{"formula": "InAl4BAs6", "sg": "P3m1, no. 156", "xc": "r²SCAN+D3(BJ)", "remark": "doubtful: it includes the strain energy of another functional's geometry", "formation energy [eV per atom]": -0.33}
{"formula": "YPd2In3", "sg": "P6/mmm, no. 191", "xc": "r2SCAN", "formation energy [eV per atom]": -0.61}
{"formula": "Hf2Pd2SiGe3", "sg": "Amm2, no. 38", "xc": "r2SCAN", "formation energy [eV per atom]": -0.42}
{"formula": "Co3NiAl6", "sg": "Amm2, no. 38", "xc": "PBEsol", "formation energy [eV per atom]": -0.49}
{"formula": "ZrTaTi2V2Ru2", "sg": "P-4m2, no. 115", "xc": "optB88-vdW", "remark": "doubtful: it includes the strain energy of another functional's geometry", "formation energy [eV per atom]": -0.26}
{"formula": "In2Ga5Bi7", "sg": "R3m, no. 160", "xc": "r2SCAN", "formation energy [eV per atom]": -0.03}
{"formula": "sodium yttrium chloride (Na3YCl6)", "sg": "R-3, no. 148", "xc": "PBEsol", "formation energy [eV per atom]": -2.06}
{"formula": "C30H36Br2N2O4", "sg": "P-1, no. 2", "xc": "r²SCAN+D3(BJ)", "remark": "doubtful: the cell isn't fully relaxed", "formation energy [eV per atom]": -0.24}